amorphous In-Ga oxide (In:Ga = 1:5), O atom (bonded to 3 Ga; to 2 Ga without the defect; 3.50 Å from the defect) at interstitial H (charge +1; as a hydroxyl; nearest metals Ga at 2.3 Å, Ga at 2.5 Å, Ga at 2.6 Å, Ga at 2.7 Å and Ga at 2.9 Å)
functional: HSE06 on r²SCAN geometries
remark: such values missed their lab check; a learned potential made the glass
¹⁷O quadrupolar coupling constant C_Q: 6.13 MHz